Simulation summary

crystal & space group & system & method & remark & substitutional energy [eV] \\
\hline
L12 PtNi$_3$ & Pm$\bar{3}$m & Pt-site W, site fraction 1/8 & PBEsol & - & -0.09 \\
B2 iron monosilicide & - & Si-site As, site fraction 1/16 & MS-PBEl & doubtful: it includes the strain energy of another functional's geometry & 2.06 \\
HfZrCr4 & F-43m & Mo substituting for Cr, 1 in 16 & PBEsol & - & -0.01 \\
NiSnSb & R$\bar{3}$m & Sb-site Bi, site fraction 1/8 & PBEsol & - & 0.23 \\